{"formula": "free-standing (010) slab of nonpolar orthorhombic (Pbcn) HfO2 with 6 cation layers", "case": "indexed with a = 4.9 Å, b = 5.7 Å, c = 5.2 Å, coverage of 1 H2O per 25 Å² on each surface", "xc": "one-shot HSE06 on r2SCAN+rVV10 orbitals and geometries", "remark": "not checked against measurements", "bulk energy difference ΔE, parent phase minus monoclinic (P21/c) phase [meV per cation]": 65.4}